Calculated properties

compound & symmetry & case & method & density of states N(E) averaged over approximately EF ± 0.2 eV [states/eV per atom] & Fermi-surface average of vF [10⁵ m/s] & spin polarization near the Fermi level [%] & largest local spin magnetic moment μ_spin [μ_B] \\
\hline
FeCoNi & I4mm & biaxially strained by +2% in the (100) plane, cell otherwise fixed & DFT (LDA) & 1.253 & 2.402 & -67.98 & 2.546 \\